DFT results

Task: estimate the HSE06 result for a sulfur dopant on an oxygen site (S$_{\mathrm{O}}$) (5-fold site) in orthorhombic CaTiO$_{3}$ (space group No. 62) (1-in-24 replacement).
Answer: unit-cell parameter a 5.575 Å, cell parameter along the b axis 7.619 Å, length of lattice vector c 5.460 Å, mean dopant–neighbour distance over the 2 closest atoms 2.285 Å and atomic volume change ΔΩ/Ω$_{0}$ 4.649 %